Simulation summary

compound  space group  functional  conduction-band effective mass [m0]
H2KO4P  P21/c, #14  DFT-r2SCAN  0.53